First-principles data

| compound | symmetry | system | theory | result |
|---|---|---|---|---|
| MoSeS | R3m | temperature: 300, bands: hse06, carriers: holes, doping: 19 | AMSET (r²SCAN's bands fitted to HSE06's, with spin-orbit coupling) | inverse hole lifetime due to polar phonons in the impurity-free crystal at 300 K 2.0 per ps; Seebeck coefficient calculated with AMSET at 300 K and a hole concentration of 10¹⁹ cm⁻³ 284 μV K⁻¹ |
| H₃La₂Sb | No. 164 | temperature: 300, bands: hse06, carriers: holes, doping: 19 | AMSET without the carriers' screening of phonons (r²SCAN's bands fitted to HSE06's, with spin-orbit coupling) | inverse hole lifetime due to polar phonons in the impurity-free crystal at 300 K 19.9 per ps |